PET-OMat-S (machine-learned potential) gives Li4InVO6 (Cm, #8) (+1% biaxial strain in the (001) plane) an atomic volume of 12.2 Å3/atom.
PBE predicts that HgZn4S5 (R3m, #160) has an atomic volume of 21.7 Å3/atom.